Simulation summary

Task: estimate the LDA result for Ti5Ge3 (space group P6_3/mcm) (under biaxial strain of +2% in the (0001) plane, other dimensions fixed).
Answer: density of electronic states g(E) within roughly 0.4 eV on either side of the Fermi level 0.749 states/eV per atom